{"compound": "amorphous In-Ga mixed oxide with a molar In-to-Ga ratio of 1:5", "system": "Ga atom (bonded to 5 O; to 4 O without the defect; 3.55 Å from the defect) at an O vacancy holding two H (charge 0; as two H on metals; the missing O was bonded to 1 In and 2 Ga; nearest metals Ga at 2.0 Å, In at 2.0 Å, Ga at 2.4 Å, Ga at 3.0 Å and Ga at 3.2 Å)", "method": "HSE06 on r2SCAN geometries", "remark": "such values missed their lab check; a learned potential made the glass", "quadrupole coupling C_Q of ⁷¹Ga [MHz]": 11.5}
{"compound": "amorphous In-Ga mixed oxide with a molar In-to-Ga ratio of 1:2", "system": "Ga atom (bonded to 4 O; 2.59 Å from the defect) at interstitial H (charge -1; as a hydroxyl; nearest metals Ga at 2.5 Å, Ga at 2.6 Å, In at 2.7 Å, In at 3.2 Å and Ga at 3.2 Å)", "method": "DFT (r2SCAN)", "remark": "such values missed their lab check; a learned potential made the glass; metals trap two of the electrons, and in HSE06 such forms are almost never as stable as charge +1", "quadrupole coupling C_Q of ⁷¹Ga [MHz]": 17.1, "field-gradient asymmetry η": 0.12}
{"compound": "amorphous Ga-Zn oxide (Ga:Zn = 2:1)", "system": "Ga atom (bonded to 4 O; 2.50 Å from the defect) at interstitial H (charge -1; as H on metal; nearest metals Zn at 1.7 Å, Zn at 1.7 Å, Ga at 2.5 Å, Ga at 3.1 Å and Ga at 3.3 Å)", "method": "HSE06 on r2SCAN geometries", "remark": "such values missed their lab check; a learned potential made the glass; usually not the lowest form at this charge; includes a lasting rearrangement of the glass", "quadrupole coupling C_Q of ⁷¹Ga [MHz]": -12.9}
{"compound": "amorphous Ga2O3", "system": "Ga atom (with a share of the trapped electrons; neighbours O at 1.91, 1.93 and 2.02 Å; nearest metal Ga at 2.40 Å; 1.63 Å from the defect) at an O vacancy holding one H (charge -1; as H on metal; the missing O was bonded to 3 Ga; nearest metals Ga at 1.6 Å, Ga at 1.9 Å, Ga at 2.1 Å, Ga at 3.2 Å and Ga at 3.4 Å)", "method": "DFT (r2SCAN)", "remark": "such values missed their lab check; a learned potential made the glass; metals trap two of the electrons; the sign means little, as η is near 1", "quadrupole coupling C_Q of ⁷¹Ga [MHz]": -32.1, "field-gradient asymmetry η": 0.91}
{"compound": "amorphous In-Ga-Zn oxide (In:Ga:Zn = 1:4:1)", "system": "Ga atom (bonded to 5 O at 1.87 to 2.13 Å), defect-free, quenched sample 5", "method": "DFT (r2SCAN)", "remark": "such values missed their lab check; a learned potential made the glass", "quadrupole coupling C_Q of ⁷¹Ga [MHz]": -13.1, "field-gradient asymmetry η": 0.76}
{"compound": "amorphous Ga-Zn mixed oxide with a molar Ga-to-Zn ratio of 5:1", "system": "Ga atom (bonded to 4 O at 1.82 to 1.84 Å), undefected host, quenched structure no. 5", "method": "HSE06 on r2SCAN geometries", "remark": "such values missed their lab check; a learned potential made the glass; the sign means little, as η is near 1", "quadrupole coupling C_Q of ⁷¹Ga [MHz]": 8.0}